amorphous Si3N4 with surface densities of 4.3 NH2 and 4.3 NH per nm², Ge2H6 adsorbed, simulation cell cross-section 1.16 nm² / transition-state theory on HSE06-D3(BJ)//r2SCAN+rVV10 (remark: not checked against measurements; one patch of a glass that a learned potential made; the slab has a lower form) / Arrhenius activation energy of molecular desorption (250 °C) 0.55 eV / log10 of the rate constant of molecular desorption in s⁻¹ (150 °C) 9.5 / log10 of the rate constant of molecular desorption in s⁻¹ (250 °C) 10.7 / log10 of the rate constant of molecular desorption in s⁻¹ (350 °C) 11.6 / log10 of the rate constant of molecular desorption in s⁻¹ (450 °C) 12.1